PBEsol run on orthorhombic cobalt monophosphide, point defect Ni_Co, 1-in-16 replacement finished: a = 5.012 angstrom, lattice constant b = 3.235 angstrom, lattice constant c = 5.481 angstrom, average distance from the dopant site to its 10 nearest neighbors = 2.429 angstrom, relative variation of the volume per atom = 0.427 %
PBE run on Nb3S2O2 [Pm], point defect P_S (site 3 of 4), 25% P-doped finished: a = 9.014 angstrom, lattice constant b = 3.157 angstrom, lattice constant c = 9.226 angstrom, average distance from the dopant site to its 4 nearest neighbors = 2.464 angstrom, relative variation of the volume per atom = 0.844 %